compound & space group & theory & result \\
\hline
Nb-Ru-In compound Nb$_2$Ru$_3$In & P4/mmm, no. 123 & DFT (r2SCAN) & In 5p electron count per atom (filled states) 2.1; band center ε_5p − E$_F$ of occupied In states -4.16 eV \\
2H-AgFeO2 & P63/mmc & r2SCAN+U & E(VB) − E(VB−1) in the spin channel of the valence-band maximum 0.00 eV \\
Sr5CaZn4 & P4/mmm & DFT (r2SCAN) & ⟨q$_{Bader}$⟩(Sr) 1.17 e; ⟨q$_{Bader}$⟩(Ca) -0.39 e; ⟨q$_{Bader}$⟩(Zn) -1.37 e \\
K$_6$MnSe$_4$ (potassium manganese selenide) & P6$_3$mc, no. 186 & r2SCAN+rVV10 & EFG V$_{zz}$ (Mn) 0.21 ×10²¹ V/m²; quadrupole asymmetry parameter for manganese 0.00; Mn quadrupolar coupling constant C$_Q$ (absolute value) 1.70 MHz; highest zero-field quadrupole resonance frequency of the Mn nuclei 0.511 MHz \\